Calculated properties

Compound & Symmetry & Method & Pb 6s PDOS per atom integrated over occupied states & Occupied Pb 6s band center relative to the valence band maximum [eV] & Pb 6p PDOS per atom integrated over occupied states & Occupied Pb 6p band center relative to the valence band maximum [eV] & Bi 6s PDOS per atom integrated over occupied states & Occupied Bi 6s band center relative to the valence band maximum [eV] \\
\hline
PbBiS2F & P4/nmm & r²SCAN+rVV10 & 1.9 & -6.07 & 0.9 & -3.51 & 1.9 & -10.16 \\